DFT results

When orthorhombic Pt1 Rb2 S1 Te1 (space group Imm2, No. 44) is calculated with r2SCAN+rVV10 shifted to the HSE06 gap, the refractive index at 589 nm (along a) is 3.07, the refractive index at 589 nm (along b) is 2.12 and the refractive index at 589 nm (along c) is 2.59. We ran r2SCAN+U shifted to the HSE06 gap on monoclinic Ca1 O12 P3 Ti1 W1 (space group Cc, No. 9) and found that its refractive index at 589 nm (along b) is 1.85, its refractive index at 589 nm (at 14° from a) is 1.89 and its refractive index at 589 nm (at 20° from c) is 1.96. When triclinic CaAgW2O8 (calcium silver tungsten oxide) (space group P-1, No. 2) is calculated with r2SCAN shifted to the HSE06 gap, the refractive index at 589 nm (at 48° from c) is 1.72, the refractive index at 589 nm (at 29° from a) is 1.91 and the refractive index at 589 nm (at 33° from b) is 2.08. When KNpGeO5 (space group C2/c) is calculated with r2SCAN shifted to the HSE06 gap, the refractive index at 589 nm (at 40° from b) is 1.87, the refractive index at 589 nm (at 43° from a) is 1.88 and the refractive index at 589 nm (at 9° from c) is 1.95. We ran r2SCAN+U shifted to the HSE06 gap on monoclinic Ba2TbWO6 (barium terbium tungsten oxide) (space group C2/m, No. 12) and found that its refractive index at 589 nm (nearly perpendicular to the ab plane) is 2.24, its refractive index at 589 nm (at 5° from b) is 2.32 and its refractive index at 589 nm (at 10° from a) is 2.33. When Ca2SnO4 (space group Cmce) is calculated with r2SCAN shifted to the HSE06 gap, the refractive index at 589 nm (along a) is 1.85, the refractive index at 589 nm (along b) is 1.90 and the refractive index at 589 nm (along c) is 1.89. When tetragonal I4 Np1 O12 (space group P4_2/n, No. 86) is calculated with r2SCAN+rVV10 shifted to the HSE06 gap, the refractive index at 589 nm (across c) is 2.02 and the refractive index at 589 nm (along c) is 2.11. We ran r2SCAN+rVV10 shifted to the HSE06 gap on monoclinic C2H5BrN6PbS (space group P2_1/c, No. 14) and found that its refractive index at 589 nm (at 5° from c) is 2.00, its refractive index at 589 nm (nearly perpendicular to the bc plane) is 2.08 and its refractive index at 589 nm (along b) is 2.09. When rhombohedral Fr4CdAs2 (francium cadmium arsenide) (space group R-3m, No. 166) is calculated with r2SCAN+rVV10 shifted to the HSE06 gap, the refractive index at 589 nm (across c) is 2.96 and the refractive index at 589 nm (along c) is 3.56. When triclinic C16H10O10Zn2 (space group P-1, No. 2) is calculated with r2SCAN+rVV10 shifted to the HSE06 gap, the refractive index at 589 nm (at 44° from a) is 1.60, the refractive index at 589 nm (at 33° from b) is 1.96 and the refractive index at 589 nm (at 46° from a) is 2.22. When triclinic C10H14CuN4O12 (space group P-1, No. 2) is calculated with r2SCAN+rVV10 shifted to the HSE06 gap, the refractive index at 589 nm (at 21° from b) is 1.42, the refractive index at 589 nm (at 27° from c) is 1.76 and the refractive index at 589 nm (at 41° from a) is 1.79. When CaZnMn(AsO4)2(OH)·H2O (space group P1) is calculated with r2SCAN+U shifted to the HSE06 gap, the refractive index at 589 nm (nearly perpendicular to the ac plane) is 1.76, the refractive index at 589 nm (at 24° from a) is 1.83 and the refractive index at 589 nm (at 30° from c) is 1.91. We ran r2SCAN shifted to the HSE06 gap on rhombohedral F3 Ge1 (space group R-3, No. 148) and found that its refractive index at 589 nm (across c) is 1.62 and its refractive index at 589 nm (along c) is 1.63. When tetragonal Bi1 O1 Sb1 Sr4 (space group I4mm, No. 107) is calculated with r2SCAN shifted to the HSE06 gap with spin–orbit coupling, the refractive index at 589 nm (across c) is 3.28 and the refractive index at 589 nm (along c) is 3.40. When orthorhombic RbZnO (rubidium zinc oxide) (space group Immm, No. 71) is calculated with r2SCAN+rVV10 shifted to the HSE06 gap, the refractive index at 589 nm (along a) is 2.06, the refractive index at 589 nm (along b) is 1.88 and the refractive index at 589 nm (along c) is 1.90. We ran r2SCAN shifted to the HSE06 gap on monoclinic LiCa2InO4 (lithium calcium indium oxide) (space group P2/m, No. 10) and found that its refractive index at 589 nm (at 45° from a) is 1.90, its refractive index at 589 nm (along b) is 1.92 and its refractive index at 589 nm (at 27° from c) is 1.94. We ran r2SCAN shifted to the HSE06 gap on orthorhombic PdSnS (palladium tin sulfide) (space group Pca2_1, No. 29) and found that its refractive index at 589 nm (along a) is 4.85, its refractive index at 589 nm (along b) is 5.31 and its refractive index at 589 nm (along c) is 4.82. When triclinic C22H22CoN4O6 (space group P-1, No. 2) is calculated with r2SCAN+rVV10 shifted to the HSE06 gap, the refractive index at 589 nm (at 30° from a) is 1.60, the refractive index at 589 nm (at 25° from b) is 1.69 and the refractive index at 589 nm (at 24° from c) is 2.05. When trigonal Ce2PuO6 (cerium plutonium oxide) (space group P-3m1, No. 164) is calculated with r2SCAN shifted to the HSE06 gap, the refractive index at 589 nm (across c) is 2.55 and the refractive index at 589 nm (along c) is 2.60. We ran r2SCAN+rVV10 shifted to the HSE06 gap on K2HgSiTe4 (space group I-42m) and found that its refractive index at 589 nm (across c) is 3.14 and its refractive index at 589 nm (along c) is 3.61. When rhombohedral KIrS2 (potassium iridium sulfide) (space group R-3m, No. 166) is calculated with r2SCAN shifted to the HSE06 gap, the refractive index at 589 nm (across c) is 3.20 and the refractive index at 589 nm (along c) is 2.51. When AgBSe2 (space group Cc) is calculated with r2SCAN shifted to the HSE06 gap, the refractive index at 589 nm (perpendicular to the bc plane) is 2.36, the refractive index at 589 nm (along c) is 2.97 and the refractive index at 589 nm (along b) is 3.15. When Cs2NaInBi2 (space group Ibam) is calculated with r2SCAN shifted to the HSE06 gap with spin–orbit coupling, the refractive index at 589 nm (along a) is 2.96, the refractive index at 589 nm (along b) is 3.13 and the refractive index at 589 nm (along c) is 3.36. When Cs6H2BrF3 (space group C2/m) is calculated with r2SCAN+rVV10 shifted to the HSE06 gap, the refractive index at 589 nm (along b) is 1.64, the refractive index at 589 nm (at 46° from a) is 1.64 and the refractive index at 589 nm (at 31° from c) is 1.65. When rhombohedral K1 Po2 Y1 (space group R-3m, No. 166) is calculated with r2SCAN shifted to the HSE06 gap with spin–orbit coupling, the refractive index at 589 nm (across c) is 4.11 and the refractive index at 589 nm (along c) is 3.29. When RbBaZnF6 (space group Imma) is calculated with r2SCAN shifted to the HSE06 gap, the refractive index at 589 nm (along a) is 1.48, the refractive index at 589 nm (along b) is 2.05 and the refractive index at 589 nm (along c) is 2.12. When monoclinic TlFeS2 (thallium iron sulfide) (space group C2/m, No. 12) is calculated with r2SCAN shifted to the HSE06 gap, the refractive index at 589 nm (at 24° from a) is 2.87, the refractive index at 589 nm (at 52° from c) is 2.96 and the refractive index at 589 nm (along b) is 3.21. When triclinic C13H18N6O (space group P-1, No. 2) is calculated with r2SCAN+rVV10 shifted to the HSE06 gap, the refractive index at 589 nm (at 32° from c) is 1.63, the refractive index at 589 nm (at 39° from a) is 1.87 and the refractive index at 589 nm (at 14° from b) is 1.96. We ran r2SCAN+rVV10 shifted to the HSE06 gap on MgTe (space group Pmmn) and found that its refractive index at 589 nm (along a) is 2.37, its refractive index at 589 nm (along b) is 2.42 and its refractive index at 589 nm (along c) is 2.35. We ran r2SCAN shifted to the HSE06 gap on triclinic B2 Cd1 O6 Zn2 (space group P1, No. 1) and found that its refractive index at 589 nm (at 47° from b) is 1.71, its refractive index at 589 nm (at 42° from c) is 1.80 and its refractive index at 589 nm (at 40° from a) is 1.81. We ran r2SCAN shifted to the HSE06 gap on monoclinic Cl1 Cr1 Nd1 O4 (space group C2/m, No. 12) and found that its refractive index at 589 nm (along b) is 2.02, its refractive index at 589 nm (at 7° from c) is 2.17 and its refractive index at 589 nm (nearly perpendicular to the bc plane) is 2.21. When monoclinic Sr2AgBiS4 (strontium silver bismuth sulfide) (space group P2/m, No. 10) is calculated with r2SCAN shifted to the HSE06 gap with spin–orbit coupling, the refractive index at 589 nm (at 43° from a) is 2.85, the refractive index at 589 nm (along b) is 3.00 and the refractive index at 589 nm (at 23° from c) is 3.17.